First-principles data

[PET-MAD] BaAu4Cd2 (I4/mmm), temperature: 800: mean linear thermal expansion from 300 K to 800 K in dynamics under a universal potential = 27.0 10⁻⁶/K, largest less least expansion among the cell's axes, from 300 K to 800 K, in dynamics under a universal potential = 15.8 10⁻⁶/K
[PET-MAD] Ca2Pd3PtAs3 (Imm2), temperature: 800: mean linear thermal expansion from 300 K to 800 K in dynamics under a universal potential = 14.9 10⁻⁶/K